First-principles data

| compound | space group | method | result |
|---|---|---|---|
| B10Ba4ClF2NaO18 | P21/c, monoclinic | DFT (r2SCAN) | unsigned quadrupole coupling constant (QCC) of Cl 8.24 MHz; highest nuclear quadrupole resonance frequency of chlorine 4.12 MHz; zz component of the F electric-field-gradient tensor in its principal axis system 1.77 ×10²¹ V/m²; EFG asymmetry parameter η at the F site 0.90 |
| Cl6KTi2 | C2/m, monoclinic | r2SCAN+U+rVV10 | magnetisation μ_0M 0.14 T |